First-principles data

RuO4 (I-42m, tetragonal), pressure: 6 GPa by DFT-LDA -> V/N 11 Å3/atom
CsKAg2ZrS4 (P2) by HSE -> theoretical direct gap Eg,dir 3.476 eV
Pd3V2Nb (P4/mmm, tetragonal) by RPA@r2SCAN -> E_f -0.3 eV/atom
AlIrMo6 (Pm-3, cubic) by HSE12s -> theoretical Eg 0.0 eV
NaScS2 (R-3m, rhombohedral) by GGA-PBEsol -> V/N 20 Å3/atom
ordered Mg0.2Cd0.4Hg0.4S (Imm2, orthorhombic) by HSE -> theoretical direct gap Eg,dir 1.549 eV
Zr2NbAu (P4/mmm) by r²SCAN -> density of electronic states g(E) within roughly 0.2 eV on either side of the Fermi level 0.973 states/eV per atom
GaAlBAs3 (P3m1), at 10 GPa by GGA-PBEsol (remark: doubtful: two programs disagree under PBEsol) -> average κL at 300 K 23.34 W/(m K), κL perpendicular to c at 300 K 27.45 W/(m K), c-axis κ_lat at 300 K 15.13 W/(m K), average lattice thermal conductivity of the isotopically pure crystal at 300 K 23.65 W/(m K)
K2CdSnS4 (I-4) by SCAN+rVV10 -> V/N 28 Å3/atom
Rb2NaAgTiSe4 (C222) by r2SCAN+D3(BJ)-ATM -> E_f -1.2 eV/atom
ordered Ge0.75Sn0.25 (R3m, rhombohedral) by GGA-PBEsol -> density of electronic states g(E) within roughly 0.2 eV on either side of the Fermi level 0.069 states/eV per atom, GH 35.77 GPa, Young's modulus E in the Hill approximation 89.06 GPa, elastic stiffness c11 109.0 GPa, elastic stiffness c12 35.66 GPa, elastic stiffness c13 28.43 GPa
Na6OSe2 (P-3m1, trigonal) by PBEsol+D3(BJ) -> CBM effective mass 0.20 m0
Tl2H2I3Br (Fmm2, orthorhombic) by GGA-PBEsol -> lowest optical-branch frequency at the BZ center (negative for an imaginary mode) 19.68 cm^-1, relative permittivity εr (electronic contribution, averaged over directions) 5.686, n∞ (orientational average) 2.385
LiN3 (R-3m, rhombohedral) by HSE -> theoretical direct gap Eg,dir 5.688 eV
NiFe2Re (P4/mmm, tetragonal), pressure: 2.5 GPa by AM05 (remark: doubtful: it relaxed to a cell whose proportions differ from the given one's by over 8%) -> density of electronic states g(E) within roughly 0.2 eV on either side of the Fermi level 1.042 states/eV per atom, avg. Fermi velocity vF 2.540 10⁵ m/s, spin polarisation near the Fermi level 13.61 %, highest spin moment of any atom 0.545 μ_B
AuAgBaSiSe4 (C2, monoclinic) by r²SCAN -> hole effective mass (harmonic mean over directions) 0.377 m0, energy of mixing ΔE_mix (reference states: BaAu2SiSe4 and BaAg2SiSe4, both in space group I222) 1.858 meV atom⁻¹
Sc2Co2MnFeGe4 (C222) by GGA-PBEsol (remark: not the ground state) -> density of electronic states g(E) within roughly 0.4 eV on either side of the Fermi level 0.788 states/eV per atom, spin polarisation near the Fermi level -14.96 %, GH 59.72 GPa, Young's modulus E in the Hill approximation 157.4 GPa, ω_max(Γ) of the simulation cell 354.2 cm^-1, highest spin moment of any atom 2.214 μ_B
ordered Al0.5Ga1.5Te3 (P1, triclinic) by HSE -> theoretical direct gap Eg,dir 1.495 eV
LaInAl3 (I4mm) by PET-MAD-S 1.6 (machine-learned potential) (remark: without LO-TO splitting) -> highest phonon wavenumber at q = 0 (without LO–TO splitting) 348 cm^-1
La3AsO6 (R-3, rhombohedral) by GGA-PBEsol -> hole effective mass (harmonic mean over directions) 2.597 m0, GH 38.57 GPa, Young's modulus E in the Hill approximation 104.7 GPa, elastic stiffness c11 199.0 GPa, elastic stiffness c12 93.22 GPa, elastic stiffness c13 102.2 GPa
Al7PAs5Sb (R3m, rhombohedral) by DFT-LDA -> theoretical Eg 0.5 eV
WInAlO6 (P312, trigonal), ε_biax = -2% in the (10-10) plane by BEEF-vdW -> theoretical direct gap Eg,dir 2.536 eV
Ca4Sr2P3At3 (C2/m, monoclinic) by r²SCAN -> εs 12
ordered K0.5Na0.5ZnP (P-3m1, trigonal) by SOGGA -> E_f -0.4 eV/atom